Simulation summary

RbSr2O6I (R-3)
functional: r2SCAN+D4
direction-averaged optical dielectric constant: 3.056
zero-frequency electronic refractive index (directional average): 1.748
double refraction (n<sub>e</sub> − n<sub>o</sub>): 0.011

Cu<sub>2</sub>Te<sub>2</sub>S (C2/m, no. 12)
functional: HSE06 hybrid DFT
calculated electronic band gap: 0.00 eV

GaAlB2As2P2 (Pm)
functional: PET-OMat-S (machine-learned potential)
longitudinal sound velocity v<sub>l</sub> (polycrystalline): 6.660 km/s
polycrystalline transverse sound velocity: 3.933 km/s
Debye temperature derived from elastic moduli: 501.2 K

GdBr2I (Cmcm)
functional: r2SCAN meta-GGA
remark: without LO-TO splitting
highest Γ-point phonon frequency: 168 cm-1

Hg3Mg4Se7 (R3)
functional: DD-r2SCANH
calculated electronic band gap: 2.22 eV

Ca<sub>2</sub>AgIn (Fm-3m, no. 225)
functional: DFT-LDA
remark: without LO-TO splitting
highest Γ-point phonon frequency: 204 cm-1

Ti4InSiN2 (P-6m2)
functional: HSE06 hybrid DFT
density of states within about 0.2 eV of the Fermi energy: 0.392 states/eV per atom
Hill shear modulus: 106.1 GPa
Young's modulus (Voigt–Reuss–Hill average): 265.1 GPa
elastic constant C<sub>11</sub>: 300.1 GPa
elastic constant C<sub>12</sub>: 84.15 GPa
elastic constant C<sub>13</sub>: 129.8 GPa

Ti<sub>2</sub>Ru<sub>3</sub>P<sub>2</sub> (R3m, no. 160)
functional: HSE06 hybrid DFT
remark: without LO-TO splitting
highest Γ-point phonon frequency: 346 cm-1

Ga2Al2N3P (P3m1), -0.8% biaxial strain in the (0001) plane
functional: r2SCAN meta-GGA
a: 3.271 angstrom
cell length c: 10.90 angstrom
mass per unit volume: 4.381 g/cm³
avg. NN distance r<sub>NN</sub>: 1.960 angstrom
shortest center-to-vertex distance in the Ga coordination polyhedron: 1.963 angstrom
largest Ga–ligand distance in the first coordination shell: 2.194 angstrom

ordered Mg<sub>0.5</sub>Cd<sub>0.5</sub>GeP<sub>1.5</sub>As<sub>0.5</sub> (P1, no. 1), +1.5% uniaxial strain parallel to [010]
functional: PET-OMAD-S (machine-learned potential)
cell volume per atom: 22.7 Å^3/atom

LuInSe<sub>2</sub> (R3m, no. 160), -1% isotropic strain within the (0001) plane
functional: r2SCAN meta-GGA
remark: without LO-TO splitting
highest Γ-point phonon frequency: 170 cm-1

spinel nickel germanate, +2% isotropic strain within the (001) plane
functional: rigid-ion Morse (force field)
lowest zone-center optical phonon frequency (negative if imaginary): 133.7 cm-1

ordered BaSe<sub>0.25</sub>S<sub>0.5</sub>Te<sub>0.25</sub> (Pmmm, no. 47)
functional: DD-r2SCANH
calculated smallest direct gap: 3.320 eV

CaMgZn<sub>2</sub>Al (I-4m2, no. 119)
functional: HSE06 hybrid DFT
density of states within about 0.2 eV of the Fermi energy: 0.408 states/eV per atom

ordered Ta<sub>0.5</sub>Nb<sub>0.5</sub>W (Fm-3m, no. 225)
functional: PET-OMAD-S (machine-learned potential)
remark: without LO-TO splitting
highest Γ-point phonon frequency: 227 cm-1

BiSbOS<sub>2</sub> (P4/nmm, no. 129)
functional: HSE06+D3(BJ)
calculated electronic band gap: 0.50 eV

HfTi4S4Se6 (P3m1)
functional: DFT-LDA
remark: doubtful: it includes the strain energy of another functional's geometry
heat of formation: -1.28 eV per atom

ordered Na<sub>2</sub>CdSTe<sub>0.5</sub>Se<sub>0.5</sub> (Cm, no. 8)
functional: DFT-LDA
average electron effective mass: 0.11 m_e

HfPt<sub>8</sub> (I4/mmm, no. 139)
functional: DFT (PBEsol)
remark: without LO-TO splitting
highest Γ-point phonon frequency: 173 cm-1

ZnPbF6 (R-3), +3% uniaxial strain along [1-100]
functional: DFT (PBEsol)
E(ε) − E(0): 0.992 meV per atom
uniaxial stress (+ tensile, − compressive): 0.737 GPa

ordered Zr<sub>0.5</sub>Ti<sub>0.5</sub>TaSi (P4mm, no. 99)
functional: HSE06 hybrid DFT
density of states within about 0.4 eV of the Fermi energy: 0.345 states/eV per atom
E<sub>mix</sub> (ref. ZrTaSi and TiTaSi, both P4/nmm): 14.80 meV per atom

Mg2ZrIn (C2/m)
functional: HSE06 hybrid DFT
cell volume per atom: 21.4 Å^3/atom

Ba2Ni3S5 (Cmmm)
functional: r2SCAN meta-GGA
lowest zone-center optical phonon frequency (negative if imaginary): -59.32 cm-1

MoCo<sub>2</sub> (Immm, no. 71), +1% isotropic strain within the (001) plane
functional: BLYP
net magnetization: 0.37 μ_B/atom